Computed values

- low-density amorphous InGaZnO4 (4.75 g/cm³), In atom (with a share of the trapped electrons; neighbours O at 2.14, 2.16, 2.45 and 2.48 Å; nearest metal In at 2.97 Å; 2.95 Å from the defect) at interstitial H (charge -1; as a hydroxyl; nearest metals Zn at 2.5 Å, In at 2.8 Å, Ga at 2.9 Å, In at 2.9 Å and Ga at 3.5 Å): r2SCAN meta-GGA (remark: such values missed their lab check, which had only other elements; a learned potential made the glass; it may ionize in a larger cell; metals trap two of the electrons, and in HSE06 such forms are almost never as stable as charge +1; includes a lasting rearrangement of the glass) C_Q (e²qQ/h) of ¹¹⁵In 352 MHz, quadrupole asymmetry parameter η 0.66
- Al (Fm-3m), Mn-N pair (Mn on Al's site and interstitial N), 108-site supercell, 4.33 Å apart, sharing 1 host neighbour, N beside 4 Al: r2SCAN meta-GGA relaxation volume difference ΔΩ_rel (pair minus sum of isolated defects) 0.5 Å^3, max. displacement of a matrix atom 0.16 Å, net Bader charge of manganese -0.33 e, shortest manganese-aluminum distance 2.69 Å, distance of the manganese atom from its nominal lattice position 0.01 Å, net Bader charge of nitrogen -2.46 e
- reaction Ti(N(CH3)2)2Cl* + AlH3Cl* → TiH(N(CH3)2)2Cl* + AlH2Cl* on Al-terminated γ-TiAl(110): rev-vdW-DF2 Al–H distance in the transition state, breaking bond 2.44 Å, Ti-H bond length in the transition state (forming bond) 2.49 Å, magnitude of the TS imaginary frequency with the slab atoms held fixed 481 cm⁻¹, net Bader charge on the adsorbate in the activated complex -2.45 e, ZPE correction to the forward barrier -0.04 eV
- vacuum-separated ZrO2 (100) slab containing 2 cation planes and constructed from the non-centrosymmetric orthorhombic structure (space group Pca2_1), polar axis c, with 2 H2O taken up on each face per 26 Å² cell: LDA on r2SCAN+rVV10 geometries (remark: the same calculation in r2SCAN+rVV10 missed its lab check; rough, as the bare film leaves this phase) binding energy per adsorbed H2O relative to the pristine film (negative for favorable binding) -1.629 eV
- bare Si(100), with buckled dimers (p(2×2)), surface Si atom (bonded to 3 Si, and to Cl of the adsorbate; 0.3 Å below the adsorbate-free surface's top heavy atom) beside reacted ClF3 (split into Cl (on Si) and 3 × F (on Si)), coverage 0.85 per nm²: r2SCAN+rVV10 (remark: other products may be lower) shortest Si-Si bond distance 2.35 Å, longest Si–Si bond length 2.41 Å, silicon–chlorine bond distance to the adsorbate 2.07 Å
- gas-phase reaction BBr3(thf) → BBr3 + THF, thf: tetrahydrofuran: PBE0-D3(BJ) (remark: this method missed its lab check) reaction enthalpy for bond cleavage at 298 K 76.4 kJ/mol, ΔS(298 K, 1 bar) for the reaction 176 J/(mol K)
- C at the coincidence interface of Al(111) with Al2-terminated α-Al2O3(0001), one solute atom per 0.83 nm², matched at 3:1 surface cells, rotated by 30°, Al2O3 strained by 2.8% and 2.8%: r2SCAN meta-GGA (remark: not checked against measurements; an idealized interface, with no sites tried inside the Al2O3; the interface's composition is only metastable; a lower, rearranged form isn't counted) impurity segregation energy at the preferred site with respect to an interstitial position in bulk Al (negative = exothermic) -0.68 eV
- reaction Rh(acac)(cod)* → Rh(acac)* + cod* on Rh(211) precovered with 11.2 H per nm², 1.78 nm² cell, acac: acetylacetonate, cod: 1,5-cyclooctadiene: rev-vdW-DF2 (remark: this method missed its lab check on clean surfaces' barriers; a lower path may have been missed; only an estimate, as no saddle converged) activation energy from the adsorbed reactant 0.76 eV, apparent activation barrier, referenced to the gas-phase reactant -1.29 eV
- hexagonal gallium mononitride, O interstitial defect (O_i), charge -1, spin 1/2, about Cs symmetry, nucleus: Ga with 4 N at 1.94 to 2.01 Å and 1 O at 2.11 Å, 1.94 Å from the atom with the most spin, mean of 2 alike: PBEsol on HSE06 geometries (remark: this charge is never the stable one; the isotropic part lacks core polarization) ⁶⁹Ga isotropic hyperfine coupling -37.0 MHz, ⁶⁹Ga anisotropic hyperfine parameter b (A∥ = a + 2b) 2.26 MHz
- tetragonal (P42/nmc) Hf0.5Zr0.5O2 with Al on 6.25% of the cation sites and W on 3.12% of the cation sites, stress-free, one quasi-random Zr15Hf14Al2WO64 cell: DFT-LDA (remark: not checked against measurements; the tetragonal cell is distorted, and is tetragonal only on average) calculated band gap (counting any defect levels) 2.9 eV
- interstitial H in a stack of orthorhombic Hf0.5Zr0.5O2 between TiN(111) electrodes, 1.8 Å from the electrode's outer plane at interface 2, 6.3×10¹³ per cm²: LAK (remark: one site in one model; far spins add noise; not checked against measurements) defect formation energy at the electrode Fermi level, referenced to H2 molecules -0.68 eV
- an O vacancy in a stack of amorphous Ta2O5 between TiN(001) electrodes with 5.2 more O per nm², 10.5 Å from the electrode's outer plane at interface 1, in the amorphous Ta2O5, at a site bonded to 2 Ta, 8.6×10¹³ per cm²: r2SCAN meta-GGA (remark: one site in one model; a lone defect's would differ; not checked against measurements) defect formation energy at the electrode Fermi level, referenced to O2 molecules 4.19 eV, scavenging energy to move this site's O into the electrode (negative if favourable), on an inner site of the electrode's N, which is pushed towards the interface or into it 4.36 eV, ΔE_scav for O from this site into a N vacancy already present in the electrode (< 0 favourable) -0.53 eV, O transfer energy from this site to the nearer interface (negative = favourable) 2.70 eV